Calculated properties

1. Zn2Ti3O8 [P1, No. 1]: HSE computed band gap Eg 4.36 eV
2. DyUO4 [I4_1/amd, No. 141], (112) surface: r²SCAN (remark: 4f levels left out) ionization potential 4.36 eV
3. c-BN: r²SCAN+rVV10 ΔHf -1.39 eV atom⁻¹ [experiment: formation enthalpy = -266.1 kJ/mol (cubic (c-BN), 298 K)]
4. SrHfN2 [Pna2_1, No. 33]: r²SCAN theoretical density 6.74 g cm⁻³, decomposition energy (negative if stable) 21 meV/atom, energy of cohesion 6.03 eV atom⁻¹
5. MgScGaO4 [P2/m]: r²SCAN shear elastic modulus 75 GPa, elastic modulus 197 GPa
6. WMo2C2O2 [R-3m, No. 166]: r²SCAN theoretical density 9.31 g cm⁻³, decomposition energy (negative if stable) 275 meV/atom, energy of cohesion 6.46 eV atom⁻¹, total DOS at the Fermi energy 0.21 per eV per atom
7. Zn13Ga2O16 [I4/mmm, No. 139], (310) surface: r²SCAN (remark: may be polar) surface energy per unit area 1.12 J/m2
8. TlCaVO5 [C2/c, No. 15]: r²SCAN volume per atom 13.9 Å³ per atom